gaseous GeF3(NH2)⁺, doublet, cation of: aminotrifluorogermane | ωB97X-D3(BJ) | Hirshfeld charge q(Ge): 0.87 e | Hirshfeld charge on each F atom: -0.14 e | Hirshfeld group charge q(NH2) of the amido ligand: 0.55 e | Hirshfeld spin density on Ge: 0.04 | Hirshfeld ρs per F atom: 0.00 | sum of Hirshfeld atomic spin populations over the amido ligand: 0.95
amorphous SiO2 with 4.1 OH per nm², reaction C3H9Si* + H2 → C3H10Si + H* at a full inhibitor layer of (diethylamino)trimethylsilane (bound by SiMe3(NEt2) + H* → SiC3H9* + C4H11N; 2.8 per nm²), 1.45 nm² cell | HSE06-D3(BJ)//r2SCAN+rVV10 (remark: r2SCAN+rVV10 missed its lab check on layers' densities and losses; one patch of a glass that a learned potential made; the slab has a lower form) | activation barrier from the adsorbed state: 2.49 eV | transition-state energy referenced to the reactants at infinite separation: 2.45 eV | ΔE, separated reactants → adsorbed products: 0.74 eV | energy of the separated products relative to the separated reactants: 1.21 eV | desorption energy of the gaseous by-product: 0.46 eV
CF4/Si(100)-(2×1) with NH2 and H on opposite ends of each dimer and every NH2 on the same side of the row, associative (non-dissociative) adsorption at 0.85 nm⁻² | rev-vdW-DF2//r2SCAN+rVV10 (remark: not checked against measurements) | binding energy to the surface (negative if bound): -0.13 eV
gas-phase reaction BCl2(NEtMe) → BCl2(NHMe) + C2H4 | PBE0-D3(BJ) | magnitude of the imaginary frequency at the transition state: 2084 cm-1 | interatomic distance between carbon and hydrogen in the transition state, for the bond that breaks: 1.341 angstrom | interatomic distance between nitrogen and carbon in the transition state, for the bond that breaks: 2.101 angstrom | forming N-H bond length in the transition state: 1.448 angstrom
a-In–Ga–Zn–O with cation ratio In:Ga:Zn = 1:1:2, Zn atom (neighbours O at 1.91, 1.94, 1.97 and 2.05 Å; nearest metal Zn at 3.20 Å; 2.34 Å from the defect) at interstitial H (charge 0; as H on metal; nearest metals Zn at 1.7 Å, Ga at 2.0 Å, Zn at 2.3 Å, Ga at 2.5 Å and Ga at 3.4 Å) | DFT (r2SCAN) (remark: a learned potential made the glass; the structure isn't a minimum in HSE06; this form is never the stable one in HSE06) | s contribution to the local spin moment in the PAW sphere: -0.003 electrons | l = 1 projected spin population in the atom's PAW augmentation sphere: -0.003 electrons | d-orbital spin population in the atom's PAW sphere: 0.002 electrons
β-Si3N4(0001) with 6.0 NH2 and 6.0 NH per nm², band of the Si-Cl stretch of Cl bonded to Si (mixed with the torsion of NH2 bonded to Si; skeletal bend at Si bonded to two C, Cl and N; one mode per cell) at the reacting site after the step N-H* + SiMe3Cl → N-SiMe2Cl* + CH4, 1.5 nm² cell | r2SCAN+rVV10 (remark: the product may have lower forms; less sure, as it couples to atoms that were held) | relative weight of the specified vibration in the band: 44 %
decomposition of chemisorbed or physisorbed CCN to surface-bound C2 and N on Al/Rh-terminated RhAl(110) | rev-vdW-DF2 (remark: this method missed its lab check) | intrinsic activation energy of the surface step, from the adsorbed reactant: 1.95 eV
N on O's site in amorphous In-Ga-Zn oxide (In:Ga:Zn = 2:3:1), at an O site originally bonded to Ga at 1.87 Å, In at 2.12 Å, In at 2.14 Å | DFT (r2SCAN) (remark: a learned potential made the glass; not checked against measurements, and a related check on crystals missed; a single hole may be bound too weakly; one site in one model) | U_eff: -0.07 eV
N_Se defect in freestanding single-layer 2H-WSe2 at +4% biaxial strain | rev-vdW-DF2 (remark: such values missed their lab check) | charge-state transition level (0/+) referenced to the VBM: -0.05 eV | donor ionization energy (0/+): 1.14 eV | (+1/0) charge transition level relative to the vacuum level: -5.47 eV | acceptor ionization energy (-/0): 0.74 eV | charge-state transition level (-/0) under the CBM: 0.35 eV | (0/-1) charge transition level relative to the vacuum level: -4.68 eV
(2×2) phase of fcc-site O on Ir(111) at 1/4 ML coverage, C atom (in C4H10Al; bonded to 2 H, C and Al, and to Ir of the surface) of reacted AlEt3 (split into C4H10Al (on Ir and O) and C2H5 (on O)), surface coverage 0.98 nm⁻² | PBEsol ΔSCF on r2SCAN+rVV10 geometries (remark: its lab check passed, but had no case like this; other products may be lower) | Fermi-referenced C 1s XPS binding energy calibrated to a single measured peak: 283.91 eV
Al-substituted Pbca Hf0.5Zr0.5O2 (antipolar orthorhombic), Al/(all cations) = 6.25%, compensating O vacancy site fraction = 1.56%, Hf15Zr15Al2O63 SQS supercell, one configuration, matched to the polar phase's (111) plane at 0% biaxial strain, own lowest-energy orientation | r2SCAN+rVV10 | volume per cation site: 32.93 Å3 | average biaxial film stress σf (compressive negative): 0.0 GPa
copper cluster (n = 2) on a monolayer MoTe2 support, lowest-energy 2D structure, lying flat | r2SCAN+rVV10 | r_min(Cu-Cu) within the cluster: 2.31 angstrom | shortest distance to a surface Te atom: 2.51 angstrom | net Bader charge of the cluster: 0.11 e | Hirshfeld-partitioned net spin moment on the supported cluster: 0.0 Bohr magnetons | cluster–support adhesion energy, E_adh (gas-phase cluster fixed in the adsorbed geometry as reference, positive for binding): 1.85 eV
amorphous InGaZnO4, O atom (bonded to 2 In and 1 Ga; 2.88 Å from the defect) at an O vacancy holding one H (charge -1; as H on metal; the missing O was bonded to 3 In and 1 Ga; nearest metals In at 1.6 Å, In at 1.8 Å, In at 2.2 Å, Zn at 3.5 Å and Ga at 3.6 Å) | HSE06 on r2SCAN geometries (remark: such values missed their lab check; a learned potential made the glass; metals trap two of the electrons, and in HSE06 such forms are almost never as stable as charge +1) | ¹⁷O quadrupolar coupling constant C_Q: 4.34 MHz
Si2Cl6 adsorbed on the (111) facet of NiSi2 with Si as the terminating layer | rev-vdW-DF2 | zero-point energy change on adsorption (ΔZPE): 0.02 eV | net Bader charge of the adsorbate: -0.07 e | work function shift on adsorption at 1 adsorbate per 1.15 nm²: -0.11 eV | top harmonic vibrational frequency of the adsorbed species: 585 cm-1
aqueous-phase rupture of the Si–O linkage by the HF/H3O⁺ pair in hafnium silicate modeled as the cluster Si(OH)3-OHf(OH)3, associative mechanism, 3 additional explicit waters, preformed etchant complex at 1 mol/L | ωB97M-V/SMD//B3LYP-D4 (remark: this method missed its lab check; includes the metal's uptake of water; the metal may hold too few waters; forms with a further bridge, which can be much lower, were left out) | Gibbs energy change ΔG for forming the prereaction complex from the separated reactants at 25 °C: -93.0 kJ/mol | ΔG for forming the first intermediate, an adduct, from the separate reactants at 25 °C: -67.7 kJ/mol | G_rel of the 2nd TS (2 H transfers, T = 25 °C, zero at isolated reactants): -33.7 kJ/mol | free energy of intermediate 2 (an adduct) with respect to the isolated reactants at 25 °C: -77.1 kJ/mol | Gibbs free energy of TS3 (Si-O bond cleavage) relative to the separated reactants at 25 °C: -53.3 kJ/mol | product-complex free energy at 25 °C, referenced to the free reactants: -79.0 kJ/mol
Cl⁻ + ReCl2⁺ ion-pair channel of gas-phase ReCl3 under electron impact | ωB97M-V//ωB97X-D3(BJ) (remark: not checked against measurements) | 0 K thermochemical threshold energy: 8.62 eV
the gas-phase dissociation Ir(acac) → Ir + acac, acac: acetylacetonato | r2SCAN-D4//ωB97X-D3(BJ) (remark: not checked against measurements; includes a large, rough spin-orbit shift) | BDE at 0 K: 3.43 eV
phosphorus-doped oxide (PSG) with 1 P per 8 Si (Si32P4O74 cell), one Cl2 molecule, min.-energy site, 1 cell, d(center–nearest atom) = 2.92 Å in pristine glass, min. contact d(Cl···O) = 2.89 Å | PBE0-D3(BJ) on r2SCAN+rVV10 geometries (remark: not checked against measurements; the glass is a bond-switching model) | energy of solution from the gas phase (negative if energetically favourable): -0.38 eV
oxidative addition Ru(CO)3(g) + SiH2Cl2(g) → RuH(SiHCl2)(CO)3(g) | ωB97X-D3(BJ) | Ru Hirshfeld charge (product): 0.18 e
B20 CoSi (#198) | rev-vdW-DF2 | closest Co–Co separation: 2.718 angstrom | shortest cobalt-silicon distance: 2.313 angstrom | closest Si–Si separation: 2.736 angstrom
Pd_4/(2×2)-O/Ru(0001) (θ_O = 0.25 ML, O at hcp sites), lowest total energy among the structures sampled, no cluster-surface reaction | r2SCAN+rVV10 (remark: this method missed its lab check; a larger cell may hold a lower, longer shape; rests on an intact structure that is metastable against reacting with the surface; the slab's magnetism may be an artefact; this method wrongly makes the bulk metal magnetic) | ΔE per atom relative to bulk metal: 0.56 eV
HfSiO4 (#141), N atom occupying an O lattice site, charge +2, spin 1/2, about C1 symmetry, nucleus: Si with 4 O at 1.60 to 1.77 Å, 2.57 Å from the atom with the most spin | PBEsol on HSE06 geometries (remark: a lower, rearranged state exists) | net spin within the atom's Voronoi cell: 0.012 electrons
the reaction SiClF* → SiCl* + F* on Si-terminated C54-TiSi2(111) | r2SCAN+rVV10//rev-vdW-DF2 (remark: the same calculation in rev-vdW-DF2 missed its lab check) | intrinsic activation energy of the surface step, from the adsorbed reactant: 0.97 eV
wurtzite GaN (#186), interstitial O atom, charge 0, atom: N with 1 O at 1.46 Å and 3 Ga at 1.89 to 2.11 Å, 1.5 Å from the defect | PBEsol ΔSCF on r2SCAN geometries (remark: such values missed their lab check) | EB(N 1s) − EB(N 1s, perfect crystal): 0.87 eV
single Rh adatom at an A-type step on Rh(111) with 50% Zn in the edge row, at every other site | r2SCAN+rVV10 (remark: the slab's magnetism may be an artefact; the added element's arrangement is assumed) | relative energy of the lower-edge step site (terrace = 0): -1.185 eV
hydrogenated amorphous carbon with 36 atomic percent hydrogen (simulated as C96H54), one Kr atom, closest guest–host pair Kr···H at 1.94 Å, in one cell's bottleneck centred 1.49 Å from the nearest atom of the glass without the guest | PBE0-D3(BJ) on r2SCAN+rVV10 geometries (remark: not checked against measurements; the glass is a bond-switching model) | bottleneck energy of the easiest permeation path through the glass, relative to the permeant in vacuum: 4.13 eV | activation energy for diffusion, from the most stable site to the top of the easiest path through the glass: 4.44 eV
gaseous SO2, name: sulfur dioxide | CCSD(T)//ωB97X-D3(BJ) (remark: not checked against measurements) | adiabatic ionization energy: 12.31 eV | electron affinity (vertical): 0.71 eV | vertical detachment energy (VDE) of the anion: 1.33 eV
clean Si0.75Ge0.25(001)-2×1, band of the antisymmetric Si-Cl stretch of Cl bonded to Si (one mode per cell) at the reacting site after the step SiH2Cl2(g) → SiHCl2* + H* (at the two atoms of one dimer (bare Si and bare Si)), computational cell 2.4 nm² in area | r2SCAN+rVV10 (remark: the product may have lower forms) | harm. freq.: 564 cm-1
TiN(111), with a full layer of O in the places of the next N, and H on one O in three, surface O atom (bonded to 3 Ti, and to Hf of the adsorbate; 0.2 Å above the adsorbate-free surface's top heavy atom) beside intact adsorbed HfBr4, coverage 1.08 per nm² | r2SCAN on r2SCAN+rVV10 geometries (remark: an idealized termination) | ground-state partial charge on O from Bader analysis: -1.34 e | O Bader charge (core-hole state, incl. hole charge): -0.84 e
alpha-Al2O3, P atom occupying an O lattice site, charge 0, spin 1/2, about C2 symmetry, nucleus: Al with 6 O at 1.86 to 1.97 Å, 4.71 Å from the atom with the most spin, mean of 2 alike | r2SCAN on HSE06 geometries (remark: the isotropic part lacks core polarization) | ²⁷Al isotropic hyperfine coupling constant: 12.2 MHz | axial hyperfine coupling constant b of ²⁷Al with A∥ = a + 2b: 1.37 MHz
HCN(ads) on CoSi2(110) with Co/Si termination | r2SCAN+rVV10//rev-vdW-DF2 (remark: the same calculation in rev-vdW-DF2 missed its lab check) | ΔE_ads (negative for stable adsorption): -1.75 eV | formation energy relative to CH4(g), NH3(g) and H2(g): 1.84 eV
zb-ZnO:Cd with Cd on 41.7% of cation sites, zero pressure, one Zn28Cd20O48 SQS | r2SCAN+rVV10 | mean Zn charge state from Bader partitioning, positive for electron loss: 1.28 e | mean Cd charge state from Bader partitioning, positive for electron loss: 1.20 e | mean O charge state from Bader partitioning, positive for electron loss: -1.25 e